First-principles data

| Formula | Space group | System | Theory | Result |
|---|---|---|---|---|
| tin germanide (SnGe) | #166 | (11-20) face, H-terminated 4.3 Å slab | DFT-PBEsol | theoretical lowest direct bandgap 1.782 eV |
| Ni3Fe intermetallic | - | (111)-cut slab, ~8 Å thick, outermost Ni replaced by Co | DFT-PBE | vacuum work function 5.06 eV |